r2SCAN+rVV10 with HSE06 band edges run on film of I-42d CuInSe2(110) on P-4m2 InGaP2(112) [zincblende (110)], lattice match 2 (remark: not checked against measurements) finished: valence offset (film less substrate) = 0.13 eV, conduction offset (film less substrate) = -0.91 eV
r2SCAN+rVV10 run on F-43m ScAuSn(110) on Pnma Sb2Se3(100) finished: work of separation = 1.27 J/m², shortest distance across = 2.60 Å, interface dipole = -0.41 eV
r2SCAN+rVV10 run on Pm-3m ScAl3(110) on I-42d CdSnP2(110) finished: shortest distance across = 2.45 Å, interface dipole = -0.93 eV
r2SCAN with HSE06 band edges run on Mo3S4–4H-SiC(0001) interface (remark: this method failed its lab check) finished: electron barrier = 0.74 eV, hole barrier = 2.39 eV
r2SCAN+rVV10 with HSE06 band edges run on I4/mmm In(101)/I-42d ZnSnP2(101) (remark: this method failed a lab check: a barrier's change between two metals on one substrate) finished: electron barrier = 0.90 eV, hole barrier = 0.82 eV
r2SCAN+rVV10 run on Fm-3m Co2MnSi(110) on Pm-3m FeCo(110) finished: work of separation = 5.05 J/m², shortest distance across = 2.42 Å, contact potential = -0.26 eV
r2SCAN with HSE06 band edges run on RhSn–O-terminated diamond(100) interface (remark: this method failed its lab check) finished: electron barrier = 3.33 eV, hole barrier = 1.97 eV
r2SCAN+rVV10 run on I4/mmm Ca4P2O(110) on I4mm BaSrTi2O6(110) [perovskite (100)] finished: work of separation = 1.49 J/m², shortest distance across = 1.86 Å, interface dipole = -1.88 eV
r2SCAN+rVV10 run on P-3m1 Mg(OH)2(0001) on P42/mnm RuO2(101) (remark: an idealized interface; this method failed its lab check) finished: inverse interface capacitance with relaxed ions = -13.6 m²/F, added equivalent oxide thickness with relaxed ions = -4.7 Å
r2SCAN+rVV10 run on P63/mmc Zr2InN(0001) on I4/mcm W2B(101) finished: work of separation = 5.17 J/m², shortest distance across = 2.57 Å, contact potential = 0.22 eV
r2SCAN+rVV10 run on I41/a CaMoO4(001) on Fm-3m HfO2(110) finished: work of separation = 1.03 J/m², shortest distance across = 2.23 Å, interface dipole = 0.32 eV
r2SCAN with HSE06 band edges run on HfPt3–AlP(001) interface (remark: this method failed its lab check) finished: electron barrier = 0.76 eV, hole barrier = 1.50 eV